HISS run on HgP2 (#96), (001)-oriented surface, 14.7 Å slab finished: electron affinity (EA) = 3.12 eV
DFT (PBEsol) run on MgZr3Pt2PdAl2 (#38), (010)-oriented surface, 12.4 Å slab finished: work function φ = 3.97 eV
r2SCAN+D3(BJ) run on LuSb5TeO12 (#1) (remark: doubtful) finished: hole effective mass (harmonic mean over directions) = 2.974 m₀
DFT (r2SCAN) run on AgCu (R-3m), (11-20) surface, 8.3 Å film finished: work function φ = 4.24 eV
mBEEF run on MoCu (#123), vanadium-for-Mo substitution, sublattice concentration 1/16 finished: average DOS within approximately ±0.4 eV of the Fermi level = 0.696 states/eV per atom
WC run on MnP-type MoAs finished: volume = 16.0 Å3/atom
EV93 run on Ta4CuGa (#124), neutral Cu-on-Ga antisite defect (Cu_Ga), 24 atoms/cell finished: average DOS within approximately ±0.4 eV of the Fermi level = 0.747 states/eV per atom
hybrid DFT (HSE06) run on Ga2GeO5 (#58), vanadium-for-Ge substitution, sublattice concentration 1/4 (remark: doubtful) finished: calculated maximum gap around the Fermi energy = 2.952 eV
HISS run on Zr4InC2S (#187), (11-20)-oriented surface, 6.7 Å slab finished: average DOS within approximately ±0.2 eV of the Fermi level = 0.380 states/eV per atom
DFT (r2SCAN) run on Rb2LiCoCl6 (#164), neutral interstitial H atom (H_i), 30 atoms/cell finished: maximum atomic displacement in the host lattice = 0.516 Å
DFT (PBEsol) run on KBa2SbO (C2/m) (remark: doubtful: the gap is so narrow that the bands may be inverted) finished: effective mass of electrons = 0.08 m₀
hybrid DFT (HSE06) run on V6Al2C (#71), neutral Al vacancy (Vac_Al), 36-atom host supercell, chemical potentials taken from the elemental phases (remark: doubtful: it includes the strain energy of another functional's geometry) finished: formation energy E_f = 4.12 eV